P migration along Si³⁺–NH–Si³⁺ (NH substituting for O) in model G of the Si(110)/SiO2 interface (crossing 4, Si–O–Si angle 125°) by r2SCAN (VASP, relaxed, arrangements: 3) → formation energy relative to the atom in crystalline Si 4.52 eV
In-doped a-Ti0.33Si0.67/Si contact (sample 4, dopant on Si site 2 in plane 3, with 4 Si neighbors) by DFT-r2SCAN → volume added by the dopant 7.19 Å³, energy left once the dopant is taken out 0.0015 eV, volume change left once the dopant is taken out, in size 0.092 Å³
Σ3(111) grain boundary in molybdenum with oxygen segregated to interstitial site 1, in a 2-fold cell by PET-MAD (a learned potential) → segregation energy per defect -2.14 eV, excess volume 0.315 Å
B hopping along Si²⁺-O-Si⁴⁺ at a Si(001)/SiO2 interface, model A (across 25: Si-O-Si 148°) with charge +1 by HSE06 (CP2K, on a learned potential's structure) → formation energy relative to the atom in crystalline Si and a host with the same charge 0.85 eV
phosphorus migrating along the Si(0)-Si(III)-O linkage at the interface between (110) silicon and SiO2 (model E, entry 50, 2.38 Å Si-Si bond, 145° Si-O-Si bridge angle) by DFT-HSE06 → formation energy relative to the atom in crystalline Si 2.19 eV, energy change in the hop 1.26 eV
oxygen adsorbed on Ru(0001) after dosing 3 L O2 at 350 K by kinetic Monte Carlo on BEEF-vdW (VASP) → oxygen coverage 0.46 ML
P for Ge in the film (site 3, with 5 Ti and 2 Ge as neighbours) at a contact of amorphous Ti0.50Ge0.50 on Ge, sample 1 by PET-MAD (a learned potential, unrelaxed) → segregation energy from the bulk -0.8 eV
Ge-site P impurity in the a-Ti0.33(Si,Ge)0.67 contact layer on Si0.5Ge0.5 (sample 3, site 3, coordination shell: 4 Ti, 2 Si) by DFT-r2SCAN → volume added by the dopant -2.76 Å³, energy left once the dopant is taken out 0.0011 eV, volume change left once the dopant is taken out, in size 0.33 Å³
a-Ti0.50Si0.50/Si contact sample #8 with Si-site P in the film (site #13, neighbors 6 × Ti, 1 × Si) by r2SCAN (our DFT code, unrelaxed, k points: 2) → segregation energy from the bulk -1.27 eV, shift of the electron barrier -0.01 eV
As hopping along Si³⁺-O-Si³⁺ at a rough Si(001)/SiO2 interface (across 21: Si-O-Si 146°) by r2SCAN (CP2K, relaxed, arrangements: 3, cutoff ry: 1400, spin orbit: False) → formation energy relative to the atom in crystalline Si 4.20 eV
O on Y/Sc/Y(0001) (ε = -2%) by r2SCAN (our DFT code, four layers) → O adsorption energy at 1/4 ML -6.48 eV
C-doped Ru (10-12) grain boundary (dopant at interstitial position 1, large-volume Ru site vacant) by r2SCAN (CP2K, on a learned potential's structure, mesh ang: 28, transmission mesh ang: 130) → specific resistance 1.076 fΩ m²
a Σ11(113) grain boundary in Cu with C in hole 1, in a 3-fold cell by PET-MAD (a learned potential) → segregation energy per defect -0.69 eV, excess volume 0.216 Å
Sb-doped a-Mo0.33Si0.67/Si contact (sample 4, dopant on Si site 1 in plane 2, with 4 Si neighbors) by r2SCAN (VASP, relaxed, force limit: 0.01, spin orbit: False) → segregation energy from the bulk -0.68 eV, shift of the electron barrier -0.394 eV, volume added by the dopant 8.46 Å³
Si migration along the Si³⁺–Ge–Si⁴⁺ path (Ge replacing O) at the Si(001)/SiO2 interface (model A, across-type path 2, Si–O–Si angle 124°) by HSE06 (VASP, on a learned potential's structure, mesh: 2) → energy change in the hop 1.44 eV
P-doped a-Co0.50Si0.50/Si contact (sample 2, dopant on Si site 1 in plane 3, with 4 Si neighbors) by DFT-r2SCAN → volume added by the dopant -0.632 Å³, energy left once the dopant is taken out 0.00013 eV, volume change left once the dopant is taken out, in size 0.030 Å³
the insertion of AlBr into H3Si-SnH3 by ωB97M-V (PySCF) → insertion barrier 98.14 kJ/mol
oxygen adsorbed on Ni(111) after dosing 10 L O2 at 300 K by the mean of r2SCAN and BEEF-vdW (remark: a bulk oxide is more stable) → adsorption energy of the last O atoms -1.17 eV, mean O adsorption energy -2.06 eV
Ga for Si in plane 2 (site 3, with 2 Ti and 4 Si as neighbours) at a contact of amorphous Ti0.50Si0.50 on Si, sample 14 by a tunnelling model on HSE06 + spin-orbit coupling → log10 of the contact resistivity in Ω cm² -8.59
a Σ5(310) grain boundary in Mo with O in hole 3 and C for its roomy atom and O for its tight atom by r2SCAN (CP2K, on a learned potential's structure, mesh ang: 28, transmission mesh ang: 130) → specific resistance 2.373 fΩ m²
gallium impurity occupying germanium site 3 in plane 5, surrounded by 1 Ge and 3 Si, at an amorphous Ti0.50(Si,Ge)0.50 contact on Si0.5Ge0.5 (sample 13) by a tunnelling model on HSE06 + spin-orbit coupling → log10 of the contact resistivity in Ω cm² -9.34
a Σ11(113) grain boundary in Mo by LDA (SIESTA, unrelaxed, basis: single-ζ polarised, mesh ang: 28, transmission mesh ang: 130) → specific resistance 0.766 fΩ m²
oxygen adsorbed on Cu(111) after dosing 30 L O2 at 400 K by r2SCAN (VASP) → adsorption energy of the last O atoms -1.71 eV, mean O adsorption energy -1.76 eV
a-Ti0.50Si0.50/Si contact sample #3 with Si-site C in the film (site #2, neighbors 4 × Ti, 4 × Si) by r2SCAN (our DFT code, unrelaxed) → segregation energy from the bulk 0.14 eV, shift of the electron barrier 0.02 eV
B-doped a-Ti0.50Si0.50/Si contact (sample 20, dopant on Si site 2 in plane 4, with 4 Si neighbors) by DFT-r2SCAN → volume added by the dopant -10.4 Å³, energy left once the dopant is taken out 0.00076 eV, volume change left once the dopant is taken out, in size 0.40 Å³
Σ17(530) grain boundary in Cu with substitutional S at the loose site by r2SCAN (our DFT code, on a learned potential's structure) → specific resistance 0.538 fΩ m²
O* on -4%-strained Al/Al/Ag(111) by the mean of r2SCAN and BEEF-vdW → O adsorption energy at 1/4 ML -4.64 eV, change in work function at 1/4 ML 0.10 eV, energy of swapping the top two layers under oxygen 0.00 eV/atom
S for Si in plane 4 (site 3, with 2 Ge and 2 Si as neighbours) at a contact of amorphous Ti0.50(Si,Ge)0.50 on Si0.5Ge0.5, wide sample 3 by HSE06 + spin-orbit coupling → segregation energy from the bulk -1.39 eV, shift of the electron barrier -0.367 eV
As substituting for Ge in the amorphous layer at the Ti0.33(Si,Ge)0.67/Si0.5Ge0.5 interface (site 5, coordinated by 5 Ti, 1 Ge and 1 Si, sample 2) by HSE06 (VASP, unrelaxed, k points: 2) → segregation energy from the bulk -1.18 eV, shift of the electron barrier -0.067 eV
Σ = 3 (112) boundary in tungsten with P_W at the site of large free volume by r2SCAN (our DFT code, on a learned potential's structure, mesh ang: 24, spin orbit: True) → segregation energy per defect -1.08 eV
(10-12) grain boundary in ruthenium with sulfur replacing the host atom at the compressed site by DFT-r2SCAN → segregation energy per defect -1.79 eV, excess volume 0.620 Å
a-Ti0.50Ge0.50/Ge contact sample #2 with Ge-site S in the film (site #7, neighbors 4 × Ti, 1 × Ge) by r2SCAN (VASP, relaxed, k points: 4) → segregation energy from the bulk -3.20 eV, shift of the electron barrier -0.011 eV, volume added by the dopant -1.07 Å³